[r2SCAN+rVV10] wurtzite AlN(0001) thin-film capacitor with its top and bottom Rh(111) electrodes shorted together, 8-cation-layer monodomain film, abrupt interfaces, face-centered cubic rhodium strained to match, polarization pointing from the first layer to the last (remark: not checked against measurements): Bader charge averaged over the cations in cation plane 1 = 2.39 e, Bader charge averaged over the cations in cation plane 2 = 2.40 e, Bader charge averaged over the cations in cation plane 3 = 2.40 e, Bader charge averaged over the cations in cation plane 4 = 2.40 e, Bader charge averaged over the cations in cation plane 5 = 2.40 e, Bader charge averaged over the cations in cation plane 6 = 2.40 e
[optB88-vdW//rev-vdW-DF2] reaction CH3OH* → CH3* + OH* on Rh(111) precovered with 1.9 acac per nm², 1.57 nm² cell, acac: acetylacetonate (remark: the same calculation in rev-vdW-DF2 missed its lab check on clean surfaces' barriers; the clean surface's cell may differ in width): TS energy shift, covered minus clean surface, gas-referenced = -0.33 eV
[ωB97X-D3(BJ)] transition state for SiCl(CH3)3 + cyclo[CH2SiH2CH2SiH2] → Si(CH3)3(CH2SiH2CH2SiH2Cl) in the gas phase, singlet path; second reactant: a molecular model of a carbosilane ring of two Si; surface modeled: a low-k organosilicate (remark: another of the model's groups binds in the highest saddle, which may lie too low): d(Si–Cl) of the breaking bond = 2.55 Å, order of the breaking silicon-chlorine bond from Mayer analysis = 0.52, d(Si–C) of the breaking bond = 1.95 Å, order of the breaking silicon-carbon bond from Mayer analysis = 0.82, forming Si–C bond length = 2.21 Å, Mayer bond order between the bond-forming Si and C atoms = 0.51
[r2SCAN+rVV10] amorphous SiO2 film surface with an areal OH density of 4.1/nm², HfI4 adsorbed on a full inhibitor layer of acetic acid (bound by AcOH + OH* → C2H3O2* + H2O; 3.4 per nm²), surface cell area 1.45 nm² (remark: one patch of a glass that a learned potential made; the slab has a lower form): shortest Hf–O distance between the molecule and an inhibitor (Hf in the molecule, O in the inhibitor) = 2.18 Å, Hf height of the precursor above the pristine layer's top heavy atom = -0.1 Å, Bader charge of the adsorbate = -0.02 e
[DFT-r2SCAN] amorphous oxide with a metal composition of In:Ga:Zn = 3:1:1, O atom (neighbours In at 2.10 Å (which has 6 O), In at 2.12 Å (5 O), In at 2.14 Å (6 O)), quenched structure 3, no defects (remark: not checked against measurements; a learned potential made the glass): initial-state chemical shift of the O 1s binding energy from its mean in the defect-free film = -0.23 eV
[optB88-vdW//rev-vdW-DF2] CO2 adsorbed on Al-terminated RuAl(100) (remark: the same calculation in rev-vdW-DF2 missed its lab check on binding energies): Gibbs adsorption energy within the harmonic approximation at 200 °C and 10 Pa = -0.47 eV, Gibbs adsorption energy within the harmonic approximation at 300 °C and 10 Pa = -0.22 eV, Gibbs adsorption energy within the harmonic approximation at 400 °C and 10 Pa = 0.03 eV
[optB86b-vdW on r2SCAN geometries] Nb4N3 (No. 139), solute Cu atoms, element-rich limits at μi = μi(pure element) or where a vacancy formation energy reaches zero, other compounds neglected (remark: the same calculation in r2SCAN missed its lab check): equilibrium activation energy Q for diffusion via Nb vacancies in the Nb-rich limit, measured from its lowest-energy site = 5.23 eV, equilibrium Ea for Nb-vacancy-assisted diffusion from the ground-state site, N-rich = 3.22 eV
[DD-r2SCAN] zinc-blende BAs, H_i–v_B complex, most stable geometry for each charge state (remark: not checked against measurements): (-1/-2) level relative to the valence band maximum = 1.12 eV, pressure coefficient of ε(-1/-2) − EV = 7 meV/GPa, shift per unit pressure of the (-1/-2) trap depth measured from the conduction band edge, EC − ET = -14 meV/GPa